TM predicts that SrRhZn (space group P4/nmm) has an electronic density of states near the Fermi level (within about 0.2 eV) of 0.470 states/eV per atom. PBEsol gives WCoPt2 (space group I4/mmm) an electronic density of states near the Fermi level (within about 0.2 eV) of 1.159 states/eV per atom, an average Fermi velocity of 2.548 10⁵ m/s, a spin polarization near the Fermi level of -40.33 %, a Voigt–Reuss–Hill shear modulus of 141.0 GPa, an isotropic Young's modulus in the Voigt–Reuss–Hill (VRH) scheme of 366.7 GPa and a C11 of 420.9 GPa. HSE12 gives the (110) surface of V5Mo4Rh (space group P4/mmm) (8.6 Å film) an electronic density of states near the Fermi level (within about 0.2 eV) of 0.534 states/eV per atom. EV93 predicts that the (100) surface of La2Rh2Pd (space group P4/mbm) (11.0 Å film) has an electronic density of states near the Fermi level (within about 0.2 eV) of 0.398 states/eV per atom. r²SCAN+SOC predicts that the (10-10) surface of Pd2Ag7 (space group P-31m) (8.5 Å film) (remark: doubtful) has an electronic density of states near the Fermi level (within about 0.2 eV) of 0.384 states/eV per atom. PBEsol predicts that Sc2VC2 (space group C2/c) has an electronic density of states near the Fermi level (within about 0.2 eV) of 0.564 states/eV per atom, a Voigt–Reuss–Hill shear modulus of 103.4 GPa, an isotropic Young's modulus in the Voigt–Reuss–Hill (VRH) scheme of 249.8 GPa, a Poisson's ratio (Voigt–Reuss–Hill average) of 0.207, a longitudinal sound velocity vl (polycrystalline) of 8.228 km s⁻¹ and a transverse sound velocity vt of the polycrystalline aggregate of 4.998 km s⁻¹. HSE06 predicts that CaNi2Ga (space group P63/mmc) has an electronic density of states near the Fermi level (within about 0.2 eV) of 0.462 states/eV per atom. HSE12s predicts that a (100)-cut slab of Sc4TiAs5 (~8 Å slab cut parallel to {310} of the cubic parent structure, with Lu occupying the outermost Sc sites) has an electronic density of states near the Fermi level (within about 0.2 eV) of 0.299 states/eV per atom.